Simulation summary

According to HSE06@PBE, an ultrathin sheet of Ga<sub>2</sub>TeSe (space group P3m1, no. 156) (1 layer) (remark: doubtful) has a valence band maximum below the vacuum level of 5.80 eV. At the BLYP level, a sheet of WMoTe4 (space group Cm) (1 layer) shows a valence band maximum below the vacuum level of 4.48 eV. At the WC level, the (001) facet of rock-salt yttrium mononitride (9.8 Å film) shows a valence band maximum below the vacuum level of 2.92 eV. At the DFT-PBE level, the (11-20) facet of Pb<sub>4</sub>GeSeTe<sub>4</sub> (space group R3m, no. 160) (8.8 Å film) shows a valence band maximum below the vacuum level of 4.69 eV. According to PBE+D3(BJ), an ultrathin sheet of GeAsSe (space group Pnna, no. 52) (3 layers) has a valence band maximum below the vacuum level of 5.52 eV. According to DFT (r2SCAN), the (001) surface of open-framework Si (Si24) (space group Cmcm) (19.0 Å film, hydrogen-capped) has a valence band maximum below the vacuum level of 4.49 eV. At the DFT-PBE level, the (11-20) surface of w-BN (space group P63mc) (6.4 Å film) shows a valence band maximum below the vacuum level of 6.47 eV. According to vdW-DF2, an ultrathin sheet of B<sub>6</sub>C<sub>3</sub>SeS<sub>2</sub> (remark: doubtful) has a valence band maximum below the vacuum level of 5.08 eV. At the r2SCAN+D3(BJ) level, an ultrathin sheet of Hf<sub>2</sub>SSe<sub>2</sub>Te (space group Pm, no. 6) (1 layer) shows a valence band maximum below the vacuum level of 5.23 eV. According to DFT-PBEsol, the (100) facet of GaInS<sub>2</sub> (space group Pmn2<sub>1</sub>, no. 31) (7.6 Å film) has a valence band maximum below the vacuum level of 5.79 eV. At the DFT (LDA) level, the (111) facet of thallium hexachlorostannate (Tl<sub>2</sub>SnCl<sub>6</sub>) (space group Fm-3m, no. 225) (17.8 Å film) shows a valence band maximum below the vacuum level of 7.35 eV. According to DFT (r2SCAN), the (010) facet of BaCsI<sub>3</sub> (space group Pnma, no. 62) (7.9 Å film) has a valence band maximum below the vacuum level of 5.74 eV. At the HSE06@PBE level, the point defect Bi<sub>Sb</sub><sup>×</sup> in a sheet of BiSbTe<sub>3</sub> (20-atom cell) shows a valence band maximum below the vacuum level of 5.32 eV. At the PBE+D3(BJ) level, the (110) surface of CuPN2 (space group I-42d) (6.2 Å film) shows a valence band maximum below the vacuum level of 5.57 eV. According to DFT (r2SCAN), the (101) facet of rutile germanium oxide (space group P4<sub>2</sub>/mnm, no. 136) (7.3 Å film) has a valence band maximum below the vacuum level of 7.60 eV. According to DFT (r2SCAN), a (11-20)-cut slab of PbSrCl<sub>4</sub> (about 8 Å thick ({110} on the underlying cubic axes)) has a valence band maximum below the vacuum level of 6.56 eV. According to TPSS, the (110) facet of lithium indate (LiInO<sub>2</sub>) (space group I4<sub>1</sub>/amd, no. 141) (4.6 Å film) has a valence band maximum below the vacuum level of 4.93 eV. According to DFT (LDA), a sheet of MoTe4Br (space group P-1) (1 layer) has a valence band maximum below the vacuum level of 5.22 eV. At the hybrid DFT (HSE06) level, an ultrathin sheet of α-titanium nitride bromide (1 layer) shows a valence band maximum below the vacuum level of 6.93 eV. According to hybrid DFT (HSE06), the (100) facet of AlGa<sub>4</sub>PAs<sub>4</sub> (space group I-4m2, no. 119) (6.0 Å film) has a valence band maximum below the vacuum level of 5.54 eV. At the DFT (LDA) level, the (100) facet of Sc<sub>5</sub>YN<sub>6</sub> (space group C2/m, no. 12) (9.6 Å film) shows a valence band maximum below the vacuum level of 3.63 eV. According to DFT (LDA), a sheet of GeSb2STe3 (space group R3m) (1 layer) (remark: doubtful) has a valence band maximum below the vacuum level of 5.43 eV. At the DFT-PBEsol level, the (11-20) facet of CdMgS<sub>2</sub> (space group P3m1, no. 156) (8.2 Å film) shows a valence band maximum below the vacuum level of 6.37 eV. At the HSE06@PBE level, the (11-20) surface of AlGaP2 (space group P3m1) (3.9 Å film) shows a valence band maximum below the vacuum level of 6.37 eV. According to DFT (LDA), a sheet of Bi5SbSe9 has a valence band maximum below the vacuum level of 5.83 eV. At the PBE+D3(BJ) level, an ultrathin sheet of MoWS<sub>2</sub>Se<sub>2</sub> (space group Cm, no. 8) (2 layers) (remark: doubtful) shows a valence band maximum below the vacuum level of 5.15 eV. According to HSE06@PBE, the (11-20) facet of BiSrSbO<sub>6</sub> (space group P312, no. 149) (5.4 Å film) has a valence band maximum below the vacuum level of 7.92 eV. According to DFT-PBE, the (010) facet of Ti<sub>2</sub>FeP<sub>2</sub>Cl<sub>2</sub> (space group Cm, no. 8) (8.2 Å film) (remark: doubtful) has a valence band maximum below the vacuum level of 4.39 eV. According to SCAN, the (010) facet of cadmium metavanadate (CdV<sub>2</sub>O<sub>6</sub>) (space group C2/m, no. 12) (3.6 Å film) has a valence band maximum below the vacuum level of 7.63 eV. At the DFT-PBEsol level, the (11-20) facet of AlGaN<sub>2</sub> (space group P3m1, no. 156) (7.9 Å film) shows a valence band maximum below the vacuum level of 5.76 eV. According to hybrid DFT (HSE06), the (010) facet of TiGeO<sub>4</sub> (space group Cmmm, no. 65) (6.4 Å film) has a valence band maximum below the vacuum level of 8.99 eV. At the DFT (r2SCAN) level, the (11-20) facet of wurtzite SiGe (5.9 Å film, hydrogen-capped) shows a valence band maximum below the vacuum level of 5.27 eV.